According to HSE06, Na replacing Nb (Na_Nb) in ferroelectric lithium metaniobate (space group R3c) (remark: not converged with the cell's size; the carriers may be the host's own; a charge may not be stable; the host's gap is unsure) has a (+4/+3) transition level above the valence band of 0.88 eV and a (+4/+3) transition level below the conduction band of 4.35 eV. At the r²SCAN with HSE06 band edges level, Ru replacing Ba (Ru_Ba) in tetragonal barium metatitanate (space group P4mm) (remark: the perfect host is probably unstable at 0 K; less sure for a partly filled d or f shell; the host's gap is unsure) shows a (+4/+2) transition level above the valence band of 1.29 eV, a (+4/+2) transition level below the conduction band of 2.02 eV, a (+2/+1) double donor level above the valence band of 1.95 eV, a (+2/+1) double donor level below the conduction band of 1.35 eV, a (+1/0) donor level above the valence band of 2.29 eV and a (+1/0) donor level below the conduction band of 1.02 eV. According to r²SCAN+rVV10, InSe (monolayer, free-standing), defect: V_In (remark: such values missed their lab check) has a (+1/-1) transition level above the valence band of 0.59 eV, a (+1/-1) transition level below the conduction band of 1.49 eV and an ε(+1/-1) vs. vacuum of -5.68 eV. According to r²SCAN+rVV10, Ru substitutional at the Pt site of freestanding single-layer 1T-PtS2 (remark: such values missed their lab check) has a (-1/-2) double acceptor level above the valence band of 2.66 eV, a (-1/-2) double acceptor level below the conduction band of -0.60 eV and an ε(-1/-2) vs. vacuum of -4.02 eV. According to dielectric-dependent range-separated hybrid r²SCAN, Bi adatom on freestanding monolayer 1T-HfSe2 (remark: such values missed their lab check) has a (+2/+1) double donor level above the valence band of 0.50 eV, a (+2/+1) double donor level below the conduction band of 1.56 eV, an ε(+2/+1) vs. vacuum of -6.00 eV, a (+1/0) donor level above the valence band of 1.36 eV, a (+1/0) donor level below the conduction band of 0.70 eV and an ε(+1/0) vs. vacuum of -5.14 eV. At the r²SCAN with HSE06 band edges level, W replacing Hf (W_Hf) in hafnium zirconate (space group P-1) (an ordered alloy) (remark: spin-orbit coupling matters here, and is left out; less sure for a partly filled d or f shell; the host's gap may be too narrow) shows a (+2/+1) double donor level above the valence band of 2.89 eV, a (+2/+1) double donor level below the conduction band of 2.49 eV, a (+1/0) donor level above the valence band of 3.39 eV, a (+1/0) donor level below the conduction band of 1.99 eV, a (0/-1) acceptor level above the valence band of 4.91 eV and a (0/-1) acceptor level below the conduction band of 0.47 eV. At the r2SCAN level, a Rh interstitial (Rh_i) in β-trisilicon tetranitride (net spin 1 μB at charge -2 and 0 μB at charge -3) (remark: one charge is never the lowest (negative U); the same atoms are lower as another defect; this method missed its lab check) shows a (-2/-3) triple acceptor level above the valence band of 3.76 eV and a (-2/-3) triple acceptor level below the conduction band of 1.22 eV. According to HSE06, the H-O pair (H_i–O_i) in indium gallium zinc oxide (space group P2/m) (with its cations ordered, net spin 0 μB at charge +1 and 1 μB at charge 0, in a metastable form at charge +1) (remark: one charge is never the lowest (negative U)) has a (+1/0) donor level above the valence band of 2.36 eV and a (+1/0) donor level below the conduction band of 0.66 eV.